Simulation summary

- Co4PtNi in Pmm2: PBEsol+DMFT computed energy gap 0.0 eV
- tetragonal BeZn3Te4 in I-42m, (100) slab, film thickness 11.9 Å: HSE06 computed direct band gap 1.825 eV
- orthorhombic Ag2FeSnSe4 in Pmn21, Pb-for-Sn substitution, substitution level 1/4: LC-ωPBE computed largest energy gap near the Fermi level 5.543 eV, computed electronic gap between occupied and empty levels 5.543 eV, total magnetization of the cell 0.000 μ_B, maximum local spin moment 3.568 μ_B
- tetragonal LaY2Li2Ag in I4mm: PBEsol formation energy per atom 0.0 eV atom⁻¹